{"compound": "P", "space_group": "Amm2, #38", "system": "neutral monovacancy (site 4 of 4), vs. pure elements, 24 atoms/cell", "method": "HSE06+D3(BJ)", "remark": "doubtful: it includes the strain energy of another functional's geometry", "E_f [eV]": 2.07}
{"compound": "Ti3Co2Au3", "space_group": "P-62m", "system": "Cd substituting for Au, 1 in 9", "method": "BEEF-vdW", "remark": "doubtful: it includes the strain energy of another functional's geometry", "substitution energy E_sub [eV]": 0.57}
{"compound": "Ag2AlTe3 (silver aluminum telluride)", "space_group": "Cc, #9", "system": "(010) facet, 19.9 Å thin film", "method": "DFT-r2SCAN", "calculated bandgap [eV]": 0.00}
{"compound": "intermetallic MgNb2Ir3 (101) surface", "space_group": "P4/mmm, #123", "system": "11.3 Å thin film", "method": "DFT-r2SCAN", "near-Fermi-level density of states (DOS, window half-width ≈ 0.2 eV) [states/eV per atom]": 0.623}